1. Ga3CoZr3 (#63): DFT (r2SCAN) magnetic moment 0.00 μB/atom
2. NaMgF3 (sodium magnesium trifluoride) (#62), (001) face: r2SCAN+rVV10 surface energy 0.90 J/m2
3. InSi2Sb (I-42d): r2SCAN+rVV10 density 4.48 g/cm³, energy above competing phases 316 meV/atom, cohesive energy 3.55 eV/atom
4. C2/c iron(II) metasilicate clinopyroxene (110): r2SCAN+U adsorption energy of CO on a metal or metalloid ion -0.56 eV
5. defect chalcopyrite CdIn2Se4 (I-4): r2SCAN+rVV10 bulk modulus 33 GPa
6. GaBeTa (111) (#12): DFT (r2SCAN) work function 4.77 eV
7. Ba3Fe3Ge2TaO14 (#150): hybrid DFT (HSE06) (remark: the magnetic order is undecided) largest atomic moment 3.84 μB, magnetisation 0.17 T, lead of parallel spins over the best other order -16 meV per magnetic atom
8. K3AsSe3 (#198): DD-r2SCANH with spin-orbit coupling excess of the least direct gap over the band gap by DD-r2SCANH 0.01 eV
9. Cs8Mg3Sn(SeO4)8·24H2O (P-1): DFT (r2SCAN) density 3.00 g/cm³, energy above competing phases 24 meV/atom, cohesive energy 3.71 eV/atom
10. Hf5CoSb2 (I4/mcm), (310) surface: DFT (r2SCAN) surface energy 1.45 J/m2
11. wurtz-stannite GaCd2AgS4 (010), atoms: as cut: r2SCAN+rVV10 semilocal ionisation energy 5.19 eV, semilocal electron affinity 3.55 eV
12. Cs2MnF6 (caesium hexafluoromanganate(IV)) (#225): r2SCAN+U shear modulus 7 GPa, Young's modulus 19 GPa